First-principles data

formula; case; method; remark; result
amorphous InGaZnO4; "O atom (bonded to 4 In; 3.46 Å from the defect) at an O vacancy holding one H (charge -1; as H on metal; the missing O was bonded to 1 In, 1 Ga and 2 Zn; nearest metals Ga at 2.0 Å, In at 2.1 Å, Zn at 2.3 Å, Zn at 2.4 Å and In at 3.6 Å)"; LAK on r2SCAN geometries; "such values missed their lab check; a learned potential made the glass; it may ionize in a larger cell; metals trap two of the electrons, and in HSE06 such forms are almost never as stable as charge +1; the sign means little, as η is near 1"; ¹⁷O C_Q -1.72 MHz
amorphous indium gallium zinc oxide with an atomic ratio of In:Ga:Zn = 3:1:1; "O atom (bonded to 3 In and 1 Ga; 2.95 Å from the defect) at interstitial H (charge -1; as H on metal; nearest metals In at 1.8 Å, In at 2.2 Å, Ga at 2.6 Å, In at 2.8 Å and In at 3.4 Å)"; r2SCAN meta-GGA; "such values missed their lab check; a learned potential made the glass; usually not the lowest form at this charge; includes a lasting rearrangement of the glass"; "¹⁷O C_Q 3.31 MHz; quadrupolar asymmetry 0.40"
amorphous indium gallium zinc oxide with an atomic ratio of In:Ga:Zn = 4:2:3; "O atom (bonded to 3 In; 2.89 Å from the defect) at interstitial H (charge +1; as a hydroxyl; nearest metals Zn at 2.4 Å, In at 2.4 Å, In at 2.7 Å, In at 2.8 Å and In at 3.0 Å)"; HSE06 on r2SCAN geometries; "such values missed their lab check; a learned potential made the glass"; ¹⁷O C_Q 4.10 MHz
indium zinc oxide (amorphous, 1 In per 3 Zn); "O atom (bonded to 4 Zn; 2.64 Å from the defect) at an O vacancy (charge +2; the missing O was bonded to 1 In and 3 Zn; nearest metals Zn at 1.7 Å, In at 2.0 Å, Zn at 2.6 Å, Zn at 3.1 Å and Zn at 3.2 Å)"; HSE06 on r2SCAN geometries; "such values missed their lab check; a learned potential made the glass"; ¹⁷O C_Q 1.46 MHz